W<sub>4</sub>Mo<sub>3</sub> (space group No. 12), ε_[001] = +0.75%, uniaxial by PET-OMat-S (machine-learned potential) -> total energy per atom referenced to zero strain 0.963 meV atom⁻¹, tension-positive uniaxial stress 2.555 GPa
BN (space group No. 42), ε_[100] = +2.4%, uniaxial by GFN1-xTB (tight binding) -> total energy per atom referenced to zero strain 12.28 meV atom⁻¹, tension-positive uniaxial stress 17.45 GPa
IrNiSi<sub>2</sub> (space group No. 31), (001) biaxial strain, ε<sub>∥</sub> = +3%, ε<sub>⊥</sub> = 0 by PET-OMAD-S (machine-learned potential) -> total energy per atom referenced to zero strain 32.37 meV atom⁻¹, average in-plane stress (tensile positive) 12.20 GPa
Hf4CN3 (space group Pmmm), +2.4% uniaxial strain along [001] by DFT (PBE) (remark: doubtful) -> total energy per atom referenced to zero strain 7.938 meV atom⁻¹
chalcopyrite CdSiAs<sub>2</sub> (space group No. 122), ε<sub>biax</sub> = +4.5% in the (001) plane by WC -> total energy per atom referenced to zero strain 21.88 meV atom⁻¹, average in-plane stress (tensile positive) 3.105 GPa
Ba<sub>2</sub>ZrSnO<sub>6</sub> (space group No. 123), ε_[110] = +2%, uniaxial by DFT (LDA) -> total energy per atom referenced to zero strain 4.504 meV atom⁻¹, tension-positive uniaxial stress 5.141 GPa
MnFePt<sub>2</sub> (space group No. 47), ε_[010] = -1.6%, uniaxial by MACE-MPA-0 (machine-learned potential) -> total energy per atom referenced to zero strain 0.752 meV atom⁻¹, tension-positive uniaxial stress -1.252 GPa
CsLuS<sub>2</sub> (space group No. 194), ε<sub>biax</sub> = -1.5% in the (0001) plane by DFT (PBEsol) -> total energy per atom referenced to zero strain 4.059 meV atom⁻¹, average in-plane stress (tensile positive) -1.550 GPa
rutile TiO<sub>2</sub>, +3.6% [110]/[001] shear strain by rigid-ion Morse (force field) -> total energy per atom referenced to zero strain 5.726 meV atom⁻¹, σ<sub>shear</sub> 4.875 GPa
VW (space group No. 65), ε<sub>biax</sub> = -1.5% in the (001) plane by CHGNet 0.3.0 (machine-learned potential) -> total energy per atom referenced to zero strain 6.094 meV atom⁻¹, average in-plane stress (tensile positive) -4.695 GPa
TiNbGe2Si2 (space group F222), -2% uniaxial strain along [010] by PET-MAD-S 1.6 (machine-learned potential) -> total energy per atom referenced to zero strain 4.354 meV atom⁻¹, tension-positive uniaxial stress -4.772 GPa
CdZn<sub>3</sub>S<sub>2</sub>Te<sub>2</sub> (space group No. 115), ε<sub>biax</sub> = -1.6% in the (001) plane by DFT (LDA) -> total energy per atom referenced to zero strain 2.642 meV atom⁻¹, average in-plane stress (tensile positive) -1.112 GPa